DFT results

We ran PBEsol on RuCoGa$_{2}$ (110) (space group Fm-3m) (4.1 Å slab) and found that its electronic DOS in a window of about ±0.2 eV centered on the Fermi energy is 1.269 states/eV per atom, its spin polarisation in the vicinity of the Fermi level is -64.66 % and its largest atomic spin magnetic moment is 1.255 μB.
We ran HSE06 on a (110)-oriented film of ScZr$_{4}$N$_{5}$ (thickness ≈ 10 Å, indexed as {210} in the underlying cubic cell, P substituted for the outermost N) and found that its electronic DOS in a window of about ±0.2 eV centered on the Fermi energy is 0.283 states/eV per atom.
When Mo$_{2}$Ge$_{3}$ (001) (space group C2/m) (8.0 Å slab) is calculated with BEEF-vdW, the electronic DOS in a window of about ±0.2 eV centered on the Fermi energy is 0.819 states/eV per atom.
We ran HSE06 on NiAuAgIn$_{2}$ (11-20) (space group P3m1) (6.6 Å slab) and found that its electronic DOS in a window of about ±0.2 eV centered on the Fermi energy is 0.480 states/eV per atom.
When a (001)-oriented film of LaPdIn$_{2}$ (thickness ≈ 11 Å, Sn substituted for the outermost In) is calculated with HISS, the electronic DOS in a window of about ±0.2 eV centered on the Fermi energy is 0.444 states/eV per atom.
We ran r2SCAN+D3(BJ)-ATM on Ag$_{3}$CuIn$_{3}$ (10-11) (space group P6$_{3}$/mmc) (7.6 Å slab) and found that its electronic DOS in a window of about ±0.2 eV centered on the Fermi energy is 0.429 states/eV per atom.
We ran r2SCAN+SOC on Sc$_{5}$Ag$_{4}$In (space group P4/mmm) and found that its electronic DOS in a window of about ±0.2 eV centered on the Fermi energy is 0.723 states/eV per atom.
When BaMnIrAs$_{2}$ (100) (space group I-4m2) (3.9 Å slab) is calculated with optB86b-vdW+SOC (remark: not the ground state), the electronic DOS in a window of about ±0.2 eV centered on the Fermi energy is 0.741 states/eV per atom, the largest atomic spin magnetic moment is 3.615 μB and the maximum on-site orbital magnetic moment (absolute value) is 0.060 μB.
When SrMg2SnSi (space group I4mm) is calculated with LDA, the electronic DOS in a window of about ±0.2 eV centered on the Fermi energy is 0.356 states/eV per atom.
We ran SOGGA on the (001) surface of Ir2PtGe4 (space group C2/m) (5.6 Å film) and found that its electronic DOS in a window of about ±0.2 eV centered on the Fermi energy is 0.629 states/eV per atom.
We ran BEEF-vdW on Sc$_{5}$CoAg$_{4}$ (space group P4/mmm) and found that its electronic DOS in a window of about ±0.2 eV centered on the Fermi energy is 0.892 states/eV per atom, its spin polarisation in the vicinity of the Fermi level is 1.95 % and its largest atomic spin magnetic moment is 0.983 μB.
We ran OFR2 on the (100) surface of SrPdZnGe2 (space group I-4m2) (8.5 Å film) (remark: doubtful) and found that its electronic DOS in a window of about ±0.2 eV centered on the Fermi energy is 0.432 states/eV per atom.
When MoIr$_{8}$ (100) (space group I4/mmm) (4.1 Å slab) is calculated with HSE06, the electronic DOS in a window of about ±0.2 eV centered on the Fermi energy is 0.756 states/eV per atom.
When Ca$_{2}$AgIn (space group Pmma) is calculated with HSE06 (remark: doubtful), the electronic DOS in a window of about ±0.2 eV centered on the Fermi energy is 0.505 states/eV per atom.
We ran PBEsol on the (110) surface of YRhGe (space group Pnma) (9.1 Å film) (remark: doubtful: the cells may differ in a second way, such as a distortion that only some of them made, so their differences needn't come from the stated change) and found that its electronic DOS in a window of about ±0.2 eV centered on the Fermi energy is 0.747 states/eV per atom.
We ran PBEsol on the (010) surface of Y2Cr2C3 (space group C2/m) (6.7 Å film) and found that its electronic DOS in a window of about ±0.2 eV centered on the Fermi energy is 0.670 states/eV per atom.